La<sub>2</sub>Y<sub>4</sub>Sn<sub>3</sub>O<sub>2</sub> (I4/mmm), (101) slab, 13.7 Å thick layer; MS1; calculated band gap: 0.00 eV
Y<sub>5</sub>RhPd<sub>4</sub> (P4/mmm), (110) slab, 7.3 Å thick layer; HSE06; calculated band gap: 0.00 eV